{"formula": "bare Ge(100), with buckled dimers (p(2×2))", "case": "surface Ge atom (bonded to 3 Ge, and to Al of the adsorbate; 0.3 Å below the adsorbate-free surface's top heavy atom) beside reacted AlEt3 (split into C4H10Al (on Ge) and C2H5 (on Ge)), coverage 0.78 per nm²", "xc": "HSE06 ΔSCF on r2SCAN+rVV10 geometries", "remark": "its lab check passed, but had no case like this; a 3p hole stands in for the 3d one; other products may be lower", "Ge 3d5/2 binding energy (referenced to the vacuum level of the adsorbate-free surface, calibrated to one measured line) [eV]": 33.64, "ΔEB(Ge 3d5/2) relative to the substrate line [eV]": -0.18}